Computed values

Formula & Space group & Theory & Enthalpy of formation [eV/atom] \\
\hline
Re3P & I-42m & PET-OMat-S (machine-learned potential) & 0.0 \\